DFT results

Sc2Si2O7 (110) (thortveitite structure)/Ir (111) interface by r²SCAN+rVV10 → metal–substrate distance 2.13 Å
LaOCl (001) (matlockite structure)/Ag (001) interface by r²SCAN+rVV10 → metal–substrate distance 2.78 Å
TiAl(101) on ZrO2(−111) (baddeleyite structure) by r²SCAN+rVV10 → metal–substrate distance 1.23 Å
Al(111) on Si3N4(10−10) (α-silicon nitride structure) by r²SCAN+rVV10 → metal–substrate distance 2.23 Å
Ca-terminated CaSnO3 (010) (orthorhombic perovskite structure)/In (101) interface by r²SCAN+rVV10 → metal–substrate distance 2.64 Å
Sc2Si2O7 (110) (thortveitite structure)/Co (0001) interface by r²SCAN+rVV10 → metal–substrate distance 1.99 Å
ZnO (10−10) (wurtzite structure)/Au (111) interface by r²SCAN+rVV10 → metal–substrate distance 2.33 Å
LaAlO3 (11−20) (rhombohedral perovskite structure)/Nb (110) interface by r²SCAN+rVV10 → metal–substrate distance 1.62 Å